First-principles data

B2GP-PLYP-D3(BJ)//ωB97X-D3(BJ) run on Se(OH)⁻ formation through loss of neutral OH in DEA to gaseous Se(OH)₂ (remark: not checked against measurements) finished: thermochemical threshold energy at 0 K = 1.11 eV
r2SCAN-D4//ωB97X-D3(BJ) run on gas-phase dissociative electron attachment e⁻ + Co(allyl)(CO)2 → Co(CO)2 + allyl⁻ (remark: not checked against measurements) finished: thermochemical threshold energy at 0 K = 2.45 eV
B2GP-PLYP-D3(BJ)//ωB97X-D3(BJ) run on gas-phase ion-pair formation e⁻ + InMe(OAc) → In(OAc)⁺ + CH3⁻ + e⁻ (remark: not checked against measurements) finished: thermochemical threshold energy at 0 K = 9.51 eV
ωB97M-V//ωB97X-D3(BJ) run on the gas-phase dissociative ionization e⁻ + HfFCl2 → HfFCl⁺ + Cl + 2 e⁻ (remark: not checked against measurements) finished: thermochemical threshold energy at 0 K = 12.75 eV
r2SCAN-D4//ωB97X-D3(BJ) run on the gas-phase dissociative ionization e⁻ + In(OMe) → In + OCH3⁺ (rearranged) + 2 e⁻ (remark: not checked against measurements) finished: thermochemical threshold energy at 0 K = 10.72 eV
CCSD(T)//ωB97X-D3(BJ) run on the gas-phase dissociative electron attachment e⁻ + FeCl → Fe + Cl⁻ (remark: not checked against measurements; a ground state's spin is unsure) finished: thermochemical threshold energy at 0 K = -0.07 eV
PBE0-D3(BJ)//ωB97X-D3(BJ) run on SiH(OH₂) + H⁺ + 2e⁻ channel in the electron ionization of gas-phase SiH₂(OH₂) (remark: not checked against measurements) finished: thermochemical threshold energy at 0 K = 16.77 eV
CCSD(T)//ωB97X-D3(BJ) run on gas-phase dissociative ionization e⁻ + InH(NMe2) → InH + NMe2⁺ + 2 e⁻ (remark: not checked against measurements; a ground state's spin is unsure; the ion is taken intact, though it has a lower isomer) finished: thermochemical threshold energy at 0 K = 10.04 eV
r2SCAN-D4//ωB97X-D3(BJ) run on gas-phase ion-pair formation e⁻ + Li(Me-amd) → Li⁺ + Me-amd⁻ + e⁻, Me-amd: N,N'-dimethylacetamidinato (remark: not checked against measurements) finished: thermochemical threshold energy at 0 K = 7.35 eV
B2GP-PLYP-D3(BJ)//ωB97X-D3(BJ) run on gas-phase dissociative ionization e⁻ + InCl(NEt2) → InCl + NEt2⁺ (rearranged) + 2 e⁻ (remark: not checked against measurements) finished: thermochemical threshold energy at 0 K = 5.64 eV
CCSD(T)//ωB97X-D3(BJ) run on gas-phase electron-impact dissociative ionization e + AlCl(NH₂)₂ → Al(NH₂)₂⁺ + Cl + 2e (remark: not checked against measurements) finished: thermochemical threshold energy at 0 K = 11.89 eV
r2SCAN-D4//ωB97X-D3(BJ) run on gas-phase ion-pair formation e⁻ + Hf(EtCp)(NMe2)2 → Hf(NMe2)2⁺ + EtCp⁻ + e⁻ (remark: not checked against measurements) finished: thermochemical threshold energy at 0 K = 8.22 eV
B2GP-PLYP-D3(BJ)//ωB97X-D3(BJ) run on gas-phase dissociative ionization e⁻ + MeOH → CH3 + OH⁺ + 2 e⁻, parent molecule: methanol (remark: this method's mean absolute error is over its lab check's limit) finished: thermochemical threshold energy at 0 K = 16.72 eV
CCSD(T)//ωB97X-D3(BJ) run on the gas-phase ion-pair formation e⁻ + TaO2H → TaO2⁺ + H⁻ + e⁻ (remark: not checked against measurements) finished: thermochemical threshold energy at 0 K = 10.85 eV
ωB97M-V//ωB97X-D3(BJ) run on gas-phase dissociative ionization e⁻ + ZnEt2(OH2) → ZnEt(OH2)⁺ + C2H5 + 2 e⁻ (remark: not checked against measurements) finished: thermochemical threshold energy at 0 K = 8.35 eV
r2SCAN-D4//ωB97X-D3(BJ) run on CF₃O⁻ formation through loss of neutral CF₃ in DEA to gaseous CF₃OCF₃, parent molecule: bis(trifluoromethyl) ether (remark: not checked against measurements) finished: thermochemical threshold energy at 0 K = -0.15 eV
B2GP-PLYP-D3(BJ)//ωB97X-D3(BJ) run on electron-induced dipolar dissociation of gaseous AlO(OH) into O⁻ and Al(OH)⁺ (remark: not checked against measurements) finished: thermochemical threshold energy at 0 K = 11.88 eV
PBE0-D3(BJ)//ωB97X-D3(BJ) run on gas-phase dissociative electron attachment e⁻ + Ni(CO)3(NCMe) → Ni(CO)2(NCMe)⁻ + CO, NCMe: acetonitrile (remark: not checked against measurements) finished: thermochemical threshold energy at 0 K = 0.71 eV
PBE0-D3(BJ)//ωB97X-D3(BJ) run on the gas-phase dissociative ionization e⁻ + IrF2(OH) → IrF2⁺ + OH + 2 e⁻ (remark: not checked against measurements) finished: thermochemical threshold energy at 0 K = 13.05 eV
PBE0-D3(BJ)//ωB97X-D3(BJ) run on electron-impact fragmentation of PtBr(CO) gas into the anion PtBr⁻ and the cation CO⁺ (remark: not checked against measurements; includes a large, rough spin-orbit shift) finished: thermochemical threshold energy at 0 K = 14.58 eV
B2GP-PLYP-D3(BJ)//ωB97X-D3(BJ) run on gas-phase dissociative electron attachment e⁻ + MoF5(SMe) → MoF5⁻ + SMe (remark: not checked against measurements) finished: thermochemical threshold energy at 0 K = -1.63 eV
ωB97M-V//ωB97X-D3(BJ) run on electron-induced dipolar dissociation of gaseous TaCl₄(NSi₂H₆) into Cl⁻ and TaCl₃(NSi₂H₆)⁺ (remark: not checked against measurements) finished: thermochemical threshold energy at 0 K = 6.73 eV
B2GP-PLYP-D3(BJ)//ωB97X-D3(BJ) run on gas-phase dissociative ionization e⁻ + ZnMe(OMe) → Zn(OMe)⁺ + CH3 + 2 e⁻ (remark: not checked against measurements) finished: thermochemical threshold energy at 0 K = 11.51 eV
CCSD(T)//ωB97X-D3(BJ) run on gas-phase dissociative electron attachment e⁻ + SnH2Et → SnHEt + H⁻ (remark: not checked against measurements) finished: thermochemical threshold energy at 0 K = 1.28 eV